Simulation summary

| crystal | symmetry | case | method | remark | result |
|---|---|---|---|---|---|
| triclinic Ba₃Bi₂O₆ | P-1, No. 2 | holes | HSE06 + SOC | The holes are so heavy that they may hop rather than move in bands, which the calculation assumes | Seebeck coefficient at 600 K (doping 1e+18 per cm³) 704 μV/K; Seebeck coefficient at 600 K (doping 1e+19 per cm³) 506 μV/K; Seebeck coefficient at 600 K (doping 1e+20 per cm³) 307 μV/K; Seebeck coefficient at 600 K (doping 1e+21 per cm³) 108 μV/K |
| willemite (Zn₂SiO₄) | - | holes | HSE06 + SOC | - | Seebeck coefficient at 600 K (doping 1e+18 per cm³) 768 μV/K; Seebeck coefficient at 600 K (doping 1e+19 per cm³) 569 μV/K; Seebeck coefficient at 600 K (doping 1e+20 per cm³) 372 μV/K; Seebeck coefficient at 600 K (doping 1e+21 per cm³) 186 μV/K |
| tetragonal Hg₂SnSiAs₄ | I-4, No. 82 | holes | r²SCAN + SOC | The undoped crystal's own electrons and holes change the coefficient by 10 μV/K or more up to 10¹⁹ per cm³ at 300 K, up to 10²⁰ at 600 K and up to 10²⁰ at 900 K, and the second set's often at heavier doping and lower temperature too. Those values, of which some even have their sign reversed, hang on the gap, and on giving electrons and holes the same relaxation time. r2SCAN usually makes a gap too narrow | Seebeck coefficient at 600 K (doping 1e+18 per cm³) -33 μV/K; Seebeck coefficient at 600 K (doping 1e+19 per cm³) 79 μV/K; Seebeck coefficient at 600 K (doping 1e+20 per cm³) 192 μV/K; Seebeck coefficient at 600 K (doping 1e+21 per cm³) 82 μV/K |
| monoclinic MgHgS₂ | Cm, No. 8 | n-type carriers | r²SCAN + SOC | - | Seebeck coefficient at 600 K (doping 1e+18 per cm³) -384 μV/K; Seebeck coefficient at 600 K (doping 1e+19 per cm³) -197 μV/K; Seebeck coefficient at 600 K (doping 1e+20 per cm³) -66 μV/K |